Computed values

DFT-HSE06 run on CaMg2Rh (No. 62), neutral Mg-on-Ca antisite (MgCa), 32 atoms per supercell, pure elements as reference (remark: doubtful: it includes the strain energy of another functional's geometry) finished: formation energy = 0.32 eV
r²SCAN+D3(BJ) run on MgTiTa2O8 (C2), neutral O vacancy (next to 2 Ta and 1 Ti), 48-atom cell, from the pure elements (remark: doubtful: the cell isn't fully relaxed) finished: formation energy = 5.72 eV
DFT-r2SCAN run on ordered Hf0.25Zr0.75Zn2 (No. 156), neutral Zn-site vacancy (VZn) (site 2 of 4), 36 atoms per supercell, pure elements as reference finished: formation energy = 2.12 eV
AM05 run on HfAuAl (No. 216), neutral Hf-on-Al antisite (HfAl), 48 atoms per supercell, pure elements as reference (remark: doubtful: it includes the strain energy of another functional's geometry) finished: formation energy = 2.77 eV
DFT-PBEsol run on Ba2PdZn3Ga4 (No. 115), neutral Pd-on-Zn antisite (PdZn) (4-fold site), 30 atoms per supercell, pure elements as reference finished: formation energy = -0.84 eV
PET-OMat-S (machine-learned potential) run on Mo4Se5Te3 (Pm), neutral Se-on-Mo antisite (site 3 of 4), 24-atom cell, from the pure elements (remark: doubtful: it includes the strain energy of another functional's geometry) finished: formation energy = 3.98 eV
SevenNet-l3i5 (machine-learned potential) run on SrRu2GeP (No. 107), neutral O interstitial (O_i), 25 atoms per supercell, pure elements as reference finished: formation energy = -2.38 eV
PET-OMat-S (machine-learned potential) run on Cs2Li2ThSe4 (C2/m), neutral Se vacancy (4-fold site), 27-atom cell, from the pure elements finished: formation energy = 4.42 eV